B4N3P in P-43m
functional: PBE0
calculated band gap: 3.68 eV

WMoS2Te2 in P3m1, +1.5% (0001) biaxial strain, out-of-plane dimension fixed
functional: PBE0@PBE
calculated band gap: 1.14 eV

Ag2PbO2 in C2/c
functional: PBE
calculated band gap: 1.35 eV

beta-GaN
functional: r2SCAN+D3(BJ)
calculated band gap: 2.19 eV
measured: band gap = 3.3 eV (zincblende, 0 K)

AuCdSn2 in P-6m2, +1.2% [11-20] uniaxial strain
functional: optB88-vdW
calculated band gap: 0.00 eV

YScO3 in P2/m, +0.5% biaxial strain in the (001) plane
functional: LDA
calculated band gap: 3.36 eV
measured: YScO3 (amorphous): band gap = 6.0 eV (film)

NaIn in Pmmn, with the lattice vectors of NaCd
functional: PW91
calculated band gap: 0.00 eV

Ba2HfZrO6 in P4/mmm, with the lattice vectors of Pb2HfZrO6
functional: HSE06@PBE
calculated band gap: 5.15 eV